[GGA-PBE] C2SiTi (No. 156), P3m1 order with 38% unlike pairs: energy of formation = -0.14 eV/atom
[PET-OMat-S (machine-learned potential)] Si4TaV2Zr (No. 25): energy of formation = -0.33 eV/atom
[GGA-PBE] AgMnP (No. 189) (remark: not the ground state): energy of formation = 0.16 eV/atom
[r²SCAN] CGe3Pb3Sn (No. 8): energy of formation = 0.50 eV/atom
[GGA-PBEsol] MoMnO4 (Cmmm): energy of formation = -1.93 eV/atom; vs measured: MoMnO4 (C2/m): formation enthalpy -1192 kJ/mol (298 K)
[SevenNet-l3i5 (machine-learned potential)] Cd2STe (No. 123): energy of formation = -0.33 eV/atom
[GGA-PBE] rock-salt SZn: energy of formation = -0.49 eV/atom; vs measured: SZn (F-43m): formation enthalpy -205.98 kJ/mol (298 K, more stable of two crystalline forms)
[MACE-MPA-0 (machine-learned potential)] S5TeZr3, nanosheet: energy of formation = -1.42 eV/atom
[GGA-PBE] Sr2V3Ir (P63/mmc): energy of formation = 0.38 eV/atom
[GGA-PBE] ScTaInC (P3m1), P3m1 order with 17% unlike pairs: energy of formation = -0.54 eV/atom
[PBE+D3(BJ)] ReSe4W (No. 11): energy of formation = -0.36 eV/atom
[GGA-PBE] TiZr2O6 (Immm): energy of formation = -3.12 eV/atom
[PW91] α-Pt2Si (remark: doubtful: it includes the strain energy of another functional's geometry): energy of formation = -0.70 eV/atom; vs measured: formation enthalpy -213 kJ/mol (298 K)
[GGA-PBE] Al2NP (No. 115): energy of formation = -0.71 eV/atom
[PBE+U] Gd8O8S3Te (No. 123): energy of formation = -3.33 eV/atom
[LDA] NbPt2Se4Te2 (No. 12): energy of formation = -0.30 eV/atom
[MACE-MPA-0 (machine-learned potential)] CdMg3O4 (No. 8): energy of formation = -2.31 eV/atom
[MACE-MPA-0 (machine-learned potential)] AgTi3 (No. 221): energy of formation = 0.09 eV/atom
[r²SCAN] GaSbSe3, nanosheet (remark: doubtful: it includes the strain energy of another functional's geometry): energy of formation = -0.33 eV/atom
[MACE-MPA-0 (machine-learned potential)] CoTe2Zn (No. 47): energy of formation = 0.07 eV/atom
[PBE+U] double perovskite CoIrLa2O6: energy of formation = -2.59 eV/atom
[LDA] LiMn2Se4 (Fd-3m) (remark: doubtful: it includes the strain energy of another functional's geometry): energy of formation = -0.44 eV/atom
[GGA-PBEsol] In2GaBP4 (Pm): energy of formation = -0.09 eV/atom
[GGA-PBE] AuGa2Zn2 (No. 37): energy of formation = -0.06 eV/atom